Calculated properties

Q: What does PBE0-D3(BJ)//ωB97X-D3(BJ) give for the gas-phase dissociative ionization e⁻ + SeCl(NHtBu) → Se(NHtBu)⁺ + Cl + 2 e⁻ (remark: not checked against measurements)?
A: The thermochemical threshold energy at 0 K is 10.37 eV.

Task: estimate the harmonic transition-state theory on optB88-vdW//rev-vdW-DF2 result for the surface dissociation step RuF3* + * → RuF2* + F* on Al/Ru-terminated RuAl(110) (remark: the same calculation in rev-vdW-DF2 missed its lab check on barriers; further bonds break past the saddle).
Answer: log10 of the forward rate constant in s⁻¹ (200 °C) 7.9, log10 of the forward rate constant in s⁻¹ (300 °C) 9.0, log10 of the forward rate constant in s⁻¹ (400 °C) 9.7 and log10 of the backward rate constant in s⁻¹ (300 °C, per site at unit coverages) 6.2